* Cs2SrCd2O4 (space group C2/m): r²SCAN shifted to the HSE06 gap principal refractive index at 589 nm (22° from a) 1.90, b-axis refractive index at 589 nm 1.92, n at 589 nm along the indicatrix axis 64° from the crystallographic c axis 2.09
* WTl2RbCl8 (space group No. 10): r²SCAN+U+rVV10 shifted to the HSE06 gap n at 589 nm along the indicatrix axis 47° from the crystallographic c axis 1.76, b-axis refractive index at 589 nm 1.92, principal refractive index at 589 nm (26° from a) 2.07